DFT results

With r2SCAN ΔSCF, we obtain for a Hf atom (bonded to 6 O at 2.01 to 2.74 Å and 1 W at 3.22 Å; 2.0 Å from the defect's centre; 2.6 Å into the monoclinic HfO2(010) from the electrode's outer plane) at an O vacancy (1.9 Å into the monoclinic HfO2(010) from the electrode's outer plane) in a stack of monoclinic HfO2(010) film with W(110) top and bottom electrodes and 5.6 × 10¹⁴ cm⁻² of extra oxygen (remark: atoms' shifts narrowly missed their lab check; one small model of the interface; a final state screened by an electron from the metal, up to 1 eV under the poorly screened one; the oxide's binding energies are probably too high) a ΔBE (Hf 4f, Fermi-referenced solid minus vacuum-referenced HfF4 gas) of -9.26 eV.
Calculations on a Hf atom (bonded to 7 O at 1.97 to 2.34 Å; bonded to the added O; 2.8 Å into the monoclinic HfO2(010) from the electrode's outer plane) at interstitial O (3.8 Å into the monoclinic HfO2(010) from the electrode's outer plane) in a stack of monoclinic HfO2(010) film with Mo(110) top and bottom electrodes and 5.6 × 10¹⁴ cm⁻² of extra oxygen with PBEsol ΔSCF on r2SCAN geometries (remark: atoms' shifts narrowly missed their lab check; one small model of the interface; includes a wider rearrangement of the stack; atoms move off their sites; a final state screened by an electron from the metal, up to 1 eV under the poorly screened one; the oxide's binding energies are probably too high) yield a ΔBE (Hf 4f, Fermi-referenced solid minus vacuum-referenced HfF4 gas) of -8.74 eV.
Calculations on a Hf atom (bonded to 6 O at 2.00 to 2.34 Å and 1 Cl at 2.62 Å; bonded to the added Cl; 2.9 Å into the orthorhombic Hf0.5Zr0.5O2 from the electrode's outer plane that the polarization points towards) at interstitial Cl (1.5 Å into the orthorhombic Hf0.5Zr0.5O2 from the electrode's outer plane that the polarization points towards) in a stack of TiN(111)/orthorhombic Hf0.5Zr0.5O2/TiN(111) stack with 5.6 additional O atoms per nm² with PBEsol ΔSCF on r2SCAN geometries (remark: atoms' shifts narrowly missed their lab check; one small model of the interface; the oxide has a head-to-head domain wall; includes a wider rearrangement of the stack; atoms move off their sites; a final state screened by an electron from the metal, up to 1 eV under the poorly screened one; the oxide's binding energies are probably too high) yield a ΔBE (Hf 4f, Fermi-referenced solid minus vacuum-referenced HfF4 gas) of -8.26 eV.